DFT results

DFT-r2SCAN predicts that Ca2IrAl3 in P63/mmc, #194 (remark: metallic, and in good metals electrons carry most of the heat) has an electronic part of the thermal conductivity at room temperature derived from the electrical resistivity via the W–F law of 18 W m-1 K-1, a bulk modulus divided by modulus of rigidity of 1.39, a longitudinal acoustic velocity of 5.72 km/s, a transverse speed of sound of 3.47 km/s, a mean acoustic wave velocity of 3.83 km/s, a θ_Debye of 424 K and a minimum phonon thermal conductivity of 0.97 W m-1 K-1.
r²SCAN+rVV10 predicts that BaZrSe3 (barium zirconium selenide) in Pm-3m, #221 has an energy above the convex hull of 93 meV/atom, a cohesive energy of 5.13 eV per atom and a volumetric mass density of 5.38 g/cm³.
DFT-r2SCAN predicts that Na2Lu(CO3)(PO4) in P21/m, #11 has a P 3p orbital occupancy per atom of 1.0, a P 3p-band center vs. VBM (occupied states) of -5.57 eV, an O 2p orbital occupancy per atom of 4.9 and an O 2p-band center vs. VBM (occupied states) of -3.04 eV.
r²SCAN+U+rVV10 gives InTi2Br8 in C2/m, #12 an effective electron mass at 21° to the [10−1] direction of 1.5 m₀, an effective mass of electrons along the crystallographic b axis of 3.2 m₀ and an effective electron mass at 18° to the [101] direction of 15 m₀.